We ran PET-OMATPES, in a cluster expansion on structures that the potential relaxed and DFT didn't on Ni3Fe2Te2O12 (R3) (pair: Fe Ni) and found that its cluster-expansion ordering energy based on a machine-learned interatomic potential is 18 meV atom⁻¹.